DFT results

## amorphous In-Zn mixed oxide with a molar In-to-Zn ratio of 2:1, In atom (bonded to 6 O at 2.05 to 2.38 Å), melt-quench model no. 3, without defects
HSE06 on r²SCAN geometries results
remark: such values missed their lab check, which had only other elements; a learned potential made the glass
¹¹⁵In NQCC (C_Q): 207 MHz

## amorphous indium gallium zinc oxide with an atomic ratio of In:Ga:Zn = 1:1:2, In atom (bonded to 5 O at 2.06 to 2.30 Å), melt-quench model no. 7, without defects
r²SCAN results
remark: such values missed their lab check, which had only other elements; a learned potential made the glass
¹¹⁵In NQCC (C_Q): 323 MHz
η_Q: 0.51

## amorphous indium gallium zinc oxide with an atomic ratio of In:Ga:Zn = 5:1:3, In atom (bonded to 5 O; 3.76 Å from the defect) at an O vacancy holding two H (charge 0; as two H on metals; the missing O was bonded to 2 In and 2 Zn; nearest metals In at 2.1 Å, Zn at 2.3 Å, In at 2.4 Å, Zn at 2.6 Å and Zn at 3.7 Å)
HSE06 on r²SCAN geometries results
remark: such values missed their lab check, which had only other elements; a learned potential made the glass
¹¹⁵In NQCC (C_Q): 177 MHz

## amorphous indium gallium zinc oxide with an atomic ratio of In:Ga:Zn = 3:1:2, In atom (bonded to 6 O; 3.07 Å from the defect) at an O vacancy holding two H (charge +2; as one H on metal and a hydroxyl; the missing O was bonded to 1 In and 2 Zn; nearest metals Zn at 1.9 Å, Zn at 2.0 Å, In at 2.1 Å, In at 3.3 Å and Ga at 3.4 Å)
HSE06 on r²SCAN geometries results
remark: such values missed their lab check, which had only other elements; a learned potential made the glass
¹¹⁵In NQCC (C_Q): -297 MHz

## amorphous indium gallium zinc oxide with an atomic ratio of In:Ga:Zn = 2:3:1, In atom (bonded to 6 O at 2.04 to 2.63 Å), melt-quench model no. 4, without defects
HSE06 on r²SCAN geometries results
remark: such values missed their lab check, which had only other elements; a learned potential made the glass
¹¹⁵In NQCC (C_Q): -246 MHz

## amorphous InGaZnO4 (cooled at 270 K/ps), In atom (bonded to 7 O; 3.67 Å from the defect) at an O vacancy with one H 3.0 Å away (charge -1; as H on metal; the missing O was bonded to 1 In, 1 Ga and 1 Zn; the metals nearest to the vacant site are Zn at 1.6 Å, In at 2.0 Å, Ga at 2.5 Å, Zn at 3.1 Å and Zn at 3.5 Å)
LAK on r²SCAN geometries results
remark: such values missed their lab check, which had only other elements; a learned potential made the glass; it may ionize in a larger cell; metals trap two of the electrons, and in HSE06 such forms are almost never as stable as charge +1; includes a lasting rearrangement of the glass; the sign means little, as η is near 1
¹¹⁵In NQCC (C_Q): 105 MHz

## amorphous indium gallium zinc oxide with an atomic ratio of In:Ga:Zn = 2:1:2, In atom (bonded to 6 O at 2.04 to 2.24 Å), melt-quench model no. 6, without defects
HSE06 on r²SCAN geometries results
remark: such values missed their lab check, which had only other elements; a learned potential made the glass
¹¹⁵In NQCC (C_Q): -218 MHz

## amorphous indium gallium zinc oxide with an atomic ratio of In:Ga:Zn = 10:1:1, In atom (neighbours O at 2.09, 2.12, 2.12, 2.13, 2.25 and 2.46 Å; nearest metal In at 3.10 Å; 2.59 Å from the defect) at interstitial H (charge +1; as a hydroxyl; nearest metals In at 2.5 Å, In at 2.6 Å, In at 2.6 Å, In at 2.8 Å and In at 3.1 Å)
LAK on r²SCAN geometries results
remark: such values missed their lab check, which had only other elements; a learned potential made the glass; includes a lasting rearrangement of the glass
¹¹⁵In NQCC (C_Q): 220 MHz
η_Q: 0.26